Computed values

formula & symmetry & case & theory & remark & result \\
\hline
wurtzite AlN with Sc on 25% of the cation sites & - & (0001) film at +1% biaxial strain, one quasi-random Al36Sc12N48 cell & r2SCAN+rVV10 & not checked against measurements & longitudinal wave velocity along the c axis at constant electric displacement 9.20 km/s \\
alpha-quartz SiO2 & P3221 & Sn on Si's site next to interstitial H, charge 0, spin 1/2, about C1 symmetry, nucleus: Si with 4 O at 1.59 to 1.62 Å, 3.3 Å from the atom with the most spin & DD-PBE0 on HSE06 geometries & the isotropic part lacks core polarization & A_iso(²⁹Si) -8.15 MHz; ²⁹Si anisotropic hyperfine parameter b (with A∥ = a + 2b) -1.46 MHz \\
bare alpha-Al2O3 (0001) & - & N atom (bonded to 2 C and Si, and to Al of the surface; one of 2 alike) of intact adsorbed SiH2(NEt2)2, coverage 0.73 per nm² & HSE06 ΔSCF on r2SCAN+rVV10 geometries & its lab check passed, but had no case like this; partly dissociated, with a bond stretched by over 18% & N 1s XPS binding energy referred to the vacuum level of the surface before adsorption and calibrated to a single measured peak 403.48 eV \\
the Al-terminated θ-CuAl2(110) / 6 atomic planes of rock-salt TiN(001) / Al-terminated θ-CuAl2(110) junction & - & listed from the bottom up, matched at 5:12:5 surface cells, strained by up to 2.8%, each crystal's close-packed rows turned from the last one's by 16° then 16° & DFT (r2SCAN) & an idealized interface; a lower structure may exist & interface distance d_int between TiN and the bottom CuAl2 2.19 angstrom; closest Al-N approach between the lower CuAl2 and the TiN 1.86 angstrom; closest Al-Ti approach between the lower CuAl2 and the TiN 2.73 angstrom; closest Cu-N approach between the lower CuAl2 and the TiN 1.95 angstrom; closest Cu-Ti approach between the lower CuAl2 and the TiN 2.67 angstrom \\
InNiY & P-62m & r2SCAN structure & r2SCAN with spin–orbit coupling + Boltzmann transport with a constant mean free path & the same calculation in r2SCAN missed its lab check; so anisotropic that a polycrystal's value can lie far from the mean & ordinary low-field Hall coefficient R_H for B ∥ a at 295 K (negative for electrons) 0.952 ×10⁻¹⁰ m³/C; ordinary part of the weak-field Hall coefficient at 295 K for H//c (R_H < 0 if electron-like) 4.99 ×10⁻¹⁰ m³/C; 295 K ordinary Hall coeff. (low field, avg. over directions, − for electrons, + for holes) 2.30 ×10⁻¹⁰ m³/C \\
the gas-phase oxidative addition Rh(C2H4)Cp + H2O → RhH(C2H4)Cp(OH) & - & - & transition-state theory with Eckart tunneling on ωB97M-V//ωB97X-D3(BJ) & this method missed its lab check on rates; may be far slower at low pressure & log10 k at 100 °C (high-pressure limit, k in cm³ molecule⁻¹ s⁻¹) -19.0; log10 k at 200 °C (high-pressure limit, k in cm³ molecule⁻¹ s⁻¹) -17.9; log10 k at 300 °C (high-pressure limit, k in cm³ molecule⁻¹ s⁻¹) -17.1; log10 k at 400 °C (high-pressure limit, k in cm³ molecule⁻¹ s⁻¹) -16.5 \\
AlF3* → AlF2* + F* on the Al-terminated RuAl(100) surface & - & - & r2SCAN+rVV10//rev-vdW-DF2 & the same calculation in rev-vdW-DF2 missed its lab check & E_TS − E_IS, with the adsorbed reactant as initial state 1.49 eV; TS energy vs. gas-phase reactant -1.54 eV \\
Ca/V co-substituted wurtzite AlN with cation-site fractions of 4.17% Ca and 2.08% V & - & stress-free, one quasi-random Al45Ca2VN48 cell & DFT (r2SCAN) & - & longitudinal wave velocity along the c axis at constant electric displacement 10.62 km/s \\
N_O in amorphous In-Zn oxide (In:Zn = 2:1) & - & at an O site originally bonded to In at 2.09 Å, In at 2.09 Å, In at 2.12 Å & DFT (r2SCAN) & a learned potential made the glass; not checked against measurements, and a related check on crystals missed; one site in one model; includes a lasting rearrangement of the glass & E(−/+) - E_VBM 0.92 eV \\
a-GaZnO (Ga:Zn = 2:1) & - & O atom (bonded to 2 Ga and 2 Zn at 1.96 to 2.13 Å), defect-free, quenched sample 2 & r2SCAN with semicore states & such values missed their lab check; a learned potential made the glass & C_Q(¹⁷O) -2.93 MHz \\
MgCp2 adsorbed on bare rutile SnO2(110) & - & coverage 0.78 per nm², intact & r2SCAN+rVV10 & partly dissociated, with a bond stretched by over 18% & substrate deformation energy E_def,sub 2.19 eV; adsorbate strain energy (distortion/interaction analysis) 3.93 eV; interaction energy between the deformed adsorbate and the deformed surface -9.51 eV; dispersion component of the adsorption energy from the nonlocal correlation functional -0.87 eV \\
gaseous Te(CF3)⁺ & - & triplet, cation of: (trifluoromethyl)tellurium & ωB97X-D3(BJ) & - & zero-point vibrational energy (ZPVE) 0.377 eV; minimum harmonic frequency ω_min 202 cm^-1; maximum harmonic wavenumber ν̃_max 1282 cm^-1 \\
CH2C* → CHC* + H* on the Si-terminated Mo3Si(110) surface & - & - & rev-vdW-DF2 & - & r(C···H) of the scissile bond in the transition structure 1.67 angstrom; magnitude of the TS imaginary frequency with the slab atoms held fixed 835 cm^-1; q_ads(TS), net Bader charge -1.83 e; ΔE_ZPE‡ for the forward reaction -0.16 eV \\
gaseous SnMe3(OH) & - & name: hydroxotrimethyltin & B2GP-PLYP-D3(BJ)//ωB97X-D3(BJ) & not checked against measurements; the ion is at best metastable & adiabatic electron affinity E_ea -0.40 eV; vertical detachment energy (VDE) of the anion 1.00 eV \\
a-GaZnO (Ga:Zn = 5:1) & - & O atom (bonded to 3 Ga; 1.78 Å from the defect) at interstitial H (charge +1; as a hydroxyl; nearest metals Ga at 2.4 Å, Ga at 2.6 Å, Ga at 2.6 Å, Ga at 2.8 Å and Ga at 3.4 Å) & DFT (r2SCAN) & not checked against measurements; a learned potential made the glass; includes a lasting rearrangement of the glass; without the cell's charged background, about 0.2 eV higher per unit of positive charge; with the core hole its sign may differ & O 1s binding energy shift without final-state effects, relative to the O average in the defect-free film 0.14 eV; defect-induced initial-state shift in the O 1s binding energy of the same atom 0.61 eV \\
Cu_Ni substitutional defect at the Σ9 (221)[1-10] symmetric tilt GB in NiAl (CsCl type) & - & substituting on the most open Ni site, one solute atom per 0.74 nm² & DFT (r2SCAN) & not checked against measurements & ΔE_seg from a substitutional site in bulk NiAl (negative = attractive) -0.14 eV \\